First-principles data

| formula | space group | system | theory | remark | result |
|---|---|---|---|---|---|
| adsorbed H atom on the Al-terminated Al3Ti(110) surface precovered with 8.6 I atoms/nm² | - | 1.4 nm² of surface per periodic cell | rev-vdW-DF2 | the surface itself rearranges; the layer rearranges into a lower form than its reference; an adsorbed state may be short-lived; the search may have missed a lower arrangement of the layer; may include a further rebuilding of the surface | net Bader charge of the adsorbate -0.83 e; work function change upon adsorption, ΔΦ 0.01 eV; highest harmonic vibrational frequency of the adsorbate 1335 1/cm |
| (2×1) Si0.5Ge0.5(100) with one chlorine atom chemisorbed on each atom of the surface dimers | - | etch step (*Ge)2(*GeCl)SiCl + H(g) → (*Ge)2SiHCl + *GeCl• (H• breaking the Si-Ge dimer bond, from the Si side), Si site with starting neighbours Cl 2.04 Å, Ge 2.38 Å, Ge 2.39 Å, Ge 2.46 Å, the 2.46 Å bond being cleaved, cell area 1.22 nm² | r²SCAN+rVV10 | one random arrangement of the alloy | Si–H distance of the newly created bond at the product geometry 1.49 Å |
| otherwise clean (10-10) surface of GaN subjected to +1.5% strain in the surface plane | - | reaction CH3* + H* → CH4(g) (recombinative desorption) at two bonded surface atoms (Ga-CH3 and N-H), cell cross-section 1.35 nm² parallel to the surface | ωB97M-V//r²SCAN+rVV10 | r2SCAN+rVV10 missed its lab check on barriers | forward reaction barrier, Ea,fwd 2.58 eV; reverse barrier from the adsorbed products 1.14 eV |
| amorphous InGaZnO4 (cooled at 270 K/ps) | - | metal with a share of the trapped electrons at an O vacancy holding one H (charge -1; with two electrons trapped on metals) | HSE06 ΔSCF on r²SCAN geometries | not checked against measurements; a learned potential made the glass; without the cell's charged background, about 0.2 eV higher per unit of positive charge; most sites may ionize in a larger cell; some sites aren't minima in HSE06; most sites include a lasting rearrangement of the glass; most sites are probably less stable than at charge +1 | In 3d ⟨ΔEb⟩ over 28 In sites (zero at the mean In binding energy of the film without defects) -0.41 eV; In 3d XPS binding-energy shift from the element's average in the defect-free film (lowest of 28 sites occupied by In) -1.20 eV; maximum ΔEB(In 3d) over 28 In-occupied sites, referenced to the mean for In in the defect-free film 0.46 eV; In 3d XPS binding-energy shift from the element's average in the defect-free film (mean over the 10 sites 3-fold coordinated by O) -0.36 eV; In 3d XPS binding-energy shift from the element's average in the defect-free film (mean over the 9 sites 4-fold coordinated by O) -0.47 eV; In 3d XPS binding-energy shift from the element's average in the defect-free film (mean over the 7 sites 5-fold coordinated by O) -0.55 eV |
| α-Al2O3(0001) bearing 15.3 bridging OH per nm² (hydroxylated) | - | reaction O-H* + (O)2SiH(NMe2)* → (O)3SiH* + HNMe2 (later ligand exchange; following O-H* + SiH(NMe2)3 → O-SiH(NMe2)2* + HNMe2 and then O-H* + O-SiH(NMe2)2* → (O)2SiH(NMe2)* + HNMe2; the grafted Si is bonded to two O of the surface), calculated in a cell of 1.37 square nanometers | rev-vdW-DF2//r²SCAN+rVV10 | not checked against measurements; the by-product is still bonded | ΔEr to the adsorbed state, before desorption -0.10 eV; gaseous product desorption energy 0.54 eV |
| elementary step MoOF4* + H* ⟶ MoOF3* + HF* on H-precovered Mo(110) at 10.7 H per nm² | - | 1.12 nm² of surface per periodic cell | optB88-vdW//rev-vdW-DF2 | the same calculation in rev-vdW-DF2 missed its lab check on clean surfaces' barriers; the barrier may be too high, as the path starts above the reactants' lowest state; the clean surface's value is doubtful; the barrier may be too low, as DFT didn't follow the whole path | difference in gas-referenced transition-state energy between the covered and clean surfaces (covered − clean) 0.96 eV |
| magnesium-doped tetragonal Hf0.5Zr0.5O2 (space group P42/nmc) with Mg on 6.25% of its cation sites and compensating vacancies on 3.12% of its O sites | - | +2% biaxial strain relative to the polar phase's (001) plane, lowest-energy orientation for this phase, one Hf15Zr15Mg2O62 SQS cell | r²SCAN+rVV10 | this method missed its lab check; the tetragonal cell is distorted, and is tetragonal only on average | total energy difference with respect to the Pca2_1 ferroelectric film 16.5 meV per formula unit |
| Pca2₁ ZrO2 with Ba on 6.25% and Ta on 12.5% of the cation sites | - | at zero stress, single quasirandom Zr26Ta4Ba2O64 supercell without domain walls, tensor axes: 1 long axis, 3 along P (P = 0 in fluorite) | r²SCAN+rVV10 | not checked against measurements | elastic stiffness constant C44 83 GPa; elastic stiffness constant C55 77 GPa; elastic stiffness constant C66 104 GPa |
| cubic Sc2O3 | Ia-3 | Zr-vacancy pair (Zr_Sc–V_Sc), charge -2, on the Sc site with 6 O at 2.12 Å and the Sc site with 6 O at 2.08 to 2.16 Å, atom: O with 3 Sc at 1.97 to 2.08 Å, 2.4 Å from the defect | HSE06 ΔSCF on r²SCAN geometries | such values missed their lab check | O 1s binding energy shift with respect to the pristine bulk -1.28 eV |
| Al4Sb3As | P-43m | Li on Al's site, an ordered alloy | r²SCAN+rVV10 with HSE06 band edges | such peaks were too low in GaN | photoluminescence peak energy for radiative recombination of a conduction-band electron with the defect in charge state -1 0.66 eV |
| amorphous InGaZnO_x (In/Ga/Zn molar ratio 10/1/1) | - | O atom (bonded to 3 In and 1 Ga; to 2 In and 1 Ga without the defect; 2.43 Å from the defect) at interstitial H (charge -1; as H on metal; nearest metals Zn at 1.9 Å, Ga at 2.0 Å, In at 2.1 Å, In at 3.1 Å and In at 3.1 Å) | r²SCAN | such values missed their lab check; a learned potential made the glass; usually not the lowest form at this charge | nuclear quadrupole coupling constant C_Q of ¹⁷O 2.17 MHz; EFG asymmetry parameter η 0.83 |
| In vacancy near the interface of Al2O3 on cation-terminated In0.5Ga0.5As(001) | - | 0.3 Å into the In0.5Ga0.5As from interface 2, the lower cation-terminated (001) face of In0.5Ga0.5As against Al2O3, at a site bonded to 2 As + 3 O, Fermi level at the VBM of In0.5Ga0.5As, against tetragonal In | r²SCAN | one site in one model; the defect moves or rebonds away from this site; includes a wider rearrangement of the stack; not converged with the cell's size; not checked against measurements | ΔEf, charge state +1 2.72 eV |